Computed values

Al1 As2 Na1 Rb2 (Ibam) | r²SCAN+rVV10 | r.m.s. amplitude of vibration of aluminum parallel to the a axis at 298 K 0.104 Å | rms vibrational amplitude of Al in the b direction at 298 K 0.109 Å | u_rms,∥c(Al, 298 K) 0.099 Å | r.m.s. amplitude of vibration of arsenic parallel to the a axis at 298 K 0.108 Å | rms vibrational amplitude of As in the b direction at 298 K 0.118 Å | u_rms,∥c(As, 298 K) 0.100 Å
Fe1 O10 P2 Ti2 (P21/c) | r²SCAN+U | r.m.s. amplitude of vibration of phosphorus parallel to the a axis at 298 K 0.067 Å | rms vibrational amplitude of P in the b direction at 298 K 0.066 Å | u_rms,∥c(P, 298 K) 0.076 Å | r.m.s. amplitude of vibration of oxygen parallel to the a axis at 298 K 0.098 Å | rms vibrational amplitude of O in the b direction at 298 K 0.090 Å | u_rms,∥c(O, 298 K) 0.099 Å
CsBiZnTe3 (Cmcm) | r²SCAN+rVV10 | r.m.s. amplitude of vibration of cesium parallel to the a axis at 298 K 0.149 Å | rms vibrational amplitude of Cs in the b direction at 298 K 0.146 Å | u_rms,∥c(Cs, 298 K) 0.185 Å | r.m.s. amplitude of vibration of bismuth parallel to the a axis at 298 K 0.114 Å | rms vibrational amplitude of Bi in the b direction at 298 K 0.154 Å | u_rms,∥c(Bi, 298 K) 0.113 Å
Bi1 Fe1 Ni2 O6 (R3) | r²SCAN+U | u_rms,∥c(O, 298 K) 0.077 Å | root mean square atomic displacement (O, ⊥ c, 298 K) 0.071 Å
La2 Ni2 Zn1 (Immm) | r²SCAN | r.m.s. amplitude of vibration of lanthanum parallel to the a axis at 298 K 0.120 Å | rms vibrational amplitude of La in the b direction at 298 K 0.113 Å | u_rms,∥c(La, 298 K) 0.118 Å | r.m.s. amplitude of vibration of nickel parallel to the a axis at 298 K 0.111 Å | rms vibrational amplitude of Ni in the b direction at 298 K 0.151 Å | u_rms,∥c(Ni, 298 K) 0.129 Å
Al2 O7 V2 (C2/c) | r²SCAN+U | r.m.s. amplitude of vibration of oxygen parallel to the a axis at 298 K 0.093 Å | rms vibrational amplitude of O in the b direction at 298 K 0.094 Å | u_rms,∥c(O, 298 K) 0.100 Å
γ''-NbNi3 | r²SCAN | u_rms,∥c(Nb, 298 K) 0.059 Å | root mean square atomic displacement (Nb, ⊥ c, 298 K) 0.057 Å | u_rms,∥c(Ni, 298 K) 0.066 Å | root mean square atomic displacement (Ni, ⊥ c, 298 K) 0.066 Å
Ag1 Co1 S2 (P63/mmc) | r²SCAN | u_rms,∥c(Ag, 298 K) 0.068 Å | root mean square atomic displacement (Ag, ⊥ c, 298 K) 0.182 Å | u_rms,∥c(Co, 298 K) 0.061 Å | root mean square atomic displacement (Co, ⊥ c, 298 K) 0.067 Å | u_rms,∥c(S, 298 K) 0.064 Å | root mean square atomic displacement (S, ⊥ c, 298 K) 0.075 Å
In2(CN2)3 (R-3c) | r²SCAN | u_rms,∥c(In, 298 K) 0.072 Å | root mean square atomic displacement (In, ⊥ c, 298 K) 0.091 Å | u_rms,∥c(C, 298 K) 0.079 Å | root mean square atomic displacement (C, ⊥ c, 298 K) 0.101 Å | u_rms,∥c(N, 298 K) 0.084 Å | root mean square atomic displacement (N, ⊥ c, 298 K) 0.120 Å
Pb1 Rb2 Se4 Th1 (P2/m) | r²SCAN+rVV10 | r.m.s. amplitude of vibration of thorium parallel to the a axis at 298 K 0.093 Å | rms vibrational amplitude of Th in the b direction at 298 K 0.081 Å | u_rms,∥c(Th, 298 K) 0.098 Å | r.m.s. amplitude of vibration of selenium parallel to the a axis at 298 K 0.108 Å | rms vibrational amplitude of Se in the b direction at 298 K 0.104 Å | u_rms,∥c(Se, 298 K) 0.106 Å
Aurivillius-phase SrBi2Ta2O9 (Cmc21) | r²SCAN | r.m.s. amplitude of vibration of tantalum parallel to the a axis at 298 K 0.066 Å | rms vibrational amplitude of Ta in the b direction at 298 K 0.053 Å | u_rms,∥c(Ta, 298 K) 0.053 Å | r.m.s. amplitude of vibration of oxygen parallel to the a axis at 298 K 0.092 Å | rms vibrational amplitude of O in the b direction at 298 K 0.092 Å | u_rms,∥c(O, 298 K) 0.092 Å
Na2ZrGe2O7 (P-1) | r²SCAN | r.m.s. amplitude of vibration of germanium parallel to the a axis at 298 K 0.071 Å | rms vibrational amplitude of Ge in the b direction at 298 K 0.074 Å | u_rms,∥c(Ge, 298 K) 0.072 Å | r.m.s. amplitude of vibration of oxygen parallel to the a axis at 298 K 0.109 Å | rms vibrational amplitude of O in the b direction at 298 K 0.100 Å | u_rms,∥c(O, 298 K) 0.103 Å
La6NbO12 (R-3) | r²SCAN | u_rms,∥c(La, 298 K) 0.077 Å | root mean square atomic displacement (La, ⊥ c, 298 K) 0.082 Å | u_rms,∥c(Nb, 298 K) 0.071 Å | root mean square atomic displacement (Nb, ⊥ c, 298 K) 0.070 Å | u_rms,∥c(O, 298 K) 0.093 Å | root mean square atomic displacement (O, ⊥ c, 298 K) 0.094 Å
Ca1 K1 O4 V1 (Cmcm) | r²SCAN | r.m.s. amplitude of vibration of vanadium parallel to the a axis at 298 K 0.077 Å | rms vibrational amplitude of V in the b direction at 298 K 0.070 Å | u_rms,∥c(V, 298 K) 0.082 Å | r.m.s. amplitude of vibration of oxygen parallel to the a axis at 298 K 0.120 Å | rms vibrational amplitude of O in the b direction at 298 K 0.103 Å | u_rms,∥c(O, 298 K) 0.113 Å
cryolite-type Na3FeF6 | r²SCAN+U | r.m.s. amplitude of vibration of fluorine parallel to the a axis at 298 K 0.132 Å | rms vibrational amplitude of F in the b direction at 298 K 0.127 Å | u_rms,∥c(F, 298 K) 0.140 Å
In1 O12 P3 Zr2 (R-3c) | r²SCAN | u_rms,∥c(In, 298 K) 0.188 Å | root mean square atomic displacement (In, ⊥ c, 298 K) 0.249 Å | u_rms,∥c(Zr, 298 K) 0.065 Å | root mean square atomic displacement (Zr, ⊥ c, 298 K) 0.070 Å | u_rms,∥c(P, 298 K) 0.074 Å | root mean square atomic displacement (P, ⊥ c, 298 K) 0.075 Å
In2 O8 Sn1 Te1 (Cmmm) | r²SCAN | r.m.s. amplitude of vibration of tellurium parallel to the a axis at 298 K 0.053 Å | rms vibrational amplitude of Te in the b direction at 298 K 0.057 Å | u_rms,∥c(Te, 298 K) 0.047 Å | r.m.s. amplitude of vibration of oxygen parallel to the a axis at 298 K 0.081 Å | rms vibrational amplitude of O in the b direction at 298 K 0.094 Å | u_rms,∥c(O, 298 K) 0.066 Å
Ba2 La2 Se5 (Cmce) | r²SCAN+rVV10 | r.m.s. amplitude of vibration of selenium parallel to the a axis at 298 K 0.100 Å | rms vibrational amplitude of Se in the b direction at 298 K 0.104 Å | u_rms,∥c(Se, 298 K) 0.101 Å
1T-PtS2 (P-3m1) | r²SCAN+rVV10 | u_rms,∥c(Pt, 298 K) 0.111 Å | root mean square atomic displacement (Pt, ⊥ c, 298 K) 0.060 Å | u_rms,∥c(S, 298 K) 0.112 Å | root mean square atomic displacement (S, ⊥ c, 298 K) 0.077 Å
Sc8N5 (R-3m) | r²SCAN | u_rms,∥c(Sc, 298 K) 0.065 Å | root mean square atomic displacement (Sc, ⊥ c, 298 K) 0.064 Å | u_rms,∥c(N, 298 K) 0.074 Å | root mean square atomic displacement (N, ⊥ c, 298 K) 0.067 Å
Ba2 Cl2 Co1 O6 Se2 (Pnnm) | r²SCAN+U | r.m.s. amplitude of vibration of barium parallel to the a axis at 298 K 0.095 Å | rms vibrational amplitude of Ba in the b direction at 298 K 0.111 Å | u_rms,∥c(Ba, 298 K) 0.103 Å | r.m.s. amplitude of vibration of cobalt parallel to the a axis at 298 K 0.107 Å | rms vibrational amplitude of Co in the b direction at 298 K 0.097 Å | u_rms,∥c(Co, 298 K) 0.079 Å
iridarsenite (IrAs2) (P21/c) | r²SCAN | r.m.s. amplitude of vibration of iridium parallel to the a axis at 298 K 0.051 Å | rms vibrational amplitude of Ir in the b direction at 298 K 0.049 Å | u_rms,∥c(Ir, 298 K) 0.049 Å | r.m.s. amplitude of vibration of arsenic parallel to the a axis at 298 K 0.058 Å | rms vibrational amplitude of As in the b direction at 298 K 0.056 Å | u_rms,∥c(As, 298 K) 0.057 Å
H1 O8 P2 Rb1 Zn2 (P-1) | r²SCAN | r.m.s. amplitude of vibration of hydrogen parallel to the a axis at 298 K 0.185 Å | rms vibrational amplitude of H in the b direction at 298 K 0.164 Å | u_rms,∥c(H, 298 K) 0.152 Å | r.m.s. amplitude of vibration of phosphorus parallel to the a axis at 298 K 0.108 Å | rms vibrational amplitude of P in the b direction at 298 K 0.109 Å | u_rms,∥c(P, 298 K) 0.106 Å
Au1 K2 O4 P1 (P21/m) | r²SCAN | r.m.s. amplitude of vibration of potassium parallel to the a axis at 298 K 0.154 Å | rms vibrational amplitude of K in the b direction at 298 K 0.147 Å | u_rms,∥c(K, 298 K) 0.123 Å | r.m.s. amplitude of vibration of gold parallel to the a axis at 298 K 0.134 Å | rms vibrational amplitude of Au in the b direction at 298 K 0.099 Å | u_rms,∥c(Au, 298 K) 0.129 Å
Cs1 N9 Sr1 (C2/c) | r²SCAN | r.m.s. amplitude of vibration of cesium parallel to the a axis at 298 K 0.171 Å | rms vibrational amplitude of Cs in the b direction at 298 K 0.161 Å | u_rms,∥c(Cs, 298 K) 0.127 Å | r.m.s. amplitude of vibration of strontium parallel to the a axis at 298 K 0.112 Å | rms vibrational amplitude of Sr in the b direction at 298 K 0.100 Å | u_rms,∥c(Sr, 298 K) 0.107 Å
Na2 Se3 Zr1 (C2/m) | r²SCAN | r.m.s. amplitude of vibration of selenium parallel to the a axis at 298 K 0.100 Å | rms vibrational amplitude of Se in the b direction at 298 K 0.100 Å | u_rms,∥c(Se, 298 K) 0.100 Å
TaFeB (P-62m) | r²SCAN | u_rms,∥c(Ta, 298 K) 0.045 Å | root mean square atomic displacement (Ta, ⊥ c, 298 K) 0.046 Å | u_rms,∥c(Fe, 298 K) 0.061 Å | root mean square atomic displacement (Fe, ⊥ c, 298 K) 0.049 Å | u_rms,∥c(B, 298 K) 0.063 Å | root mean square atomic displacement (B, ⊥ c, 298 K) 0.066 Å
Bi2 Ca2 Mg1 (Cmc21) | r²SCAN+rVV10 | r.m.s. amplitude of vibration of bismuth parallel to the a axis at 298 K 0.096 Å | rms vibrational amplitude of Bi in the b direction at 298 K 0.111 Å | u_rms,∥c(Bi, 298 K) 0.151 Å
Al1 Sc1 Se3 (Pnma) | r²SCAN+rVV10 | r.m.s. amplitude of vibration of selenium parallel to the a axis at 298 K 0.110 Å | rms vibrational amplitude of Se in the b direction at 298 K 0.098 Å | u_rms,∥c(Se, 298 K) 0.109 Å
KSi2N3 (Cmc21) | r²SCAN | r.m.s. amplitude of vibration of nitrogen parallel to the a axis at 298 K 0.061 Å | rms vibrational amplitude of N in the b direction at 298 K 0.063 Å | u_rms,∥c(N, 298 K) 0.062 Å
Cu2 S1 Se2 Si1 (Cmc21) | r²SCAN | r.m.s. amplitude of vibration of copper parallel to the a axis at 298 K 0.131 Å | rms vibrational amplitude of Cu in the b direction at 298 K 0.124 Å | u_rms,∥c(Cu, 298 K) 0.117 Å | r.m.s. amplitude of vibration of silicon parallel to the a axis at 298 K 0.087 Å | rms vibrational amplitude of Si in the b direction at 298 K 0.088 Å | u_rms,∥c(Si, 298 K) 0.087 Å
Mg1 Se2 Zn1 (Pmc21) | r²SCAN+rVV10 | r.m.s. amplitude of vibration of magnesium parallel to the a axis at 298 K 0.123 Å | rms vibrational amplitude of Mg in the b direction at 298 K 0.123 Å | u_rms,∥c(Mg, 298 K) 0.126 Å | r.m.s. amplitude of vibration of zinc parallel to the a axis at 298 K 0.124 Å | rms vibrational amplitude of Zn in the b direction at 298 K 0.126 Å | u_rms,∥c(Zn, 298 K) 0.122 Å